{"compound": "TiPtS3Se", "space_group": "Pm", "method": "rev-vdW-DF2", "remark": "doubtful: the gap is so narrow that the bands may be inverted", "orientationally averaged effective hole mass (harmonic average) [mₑ]": 0.644}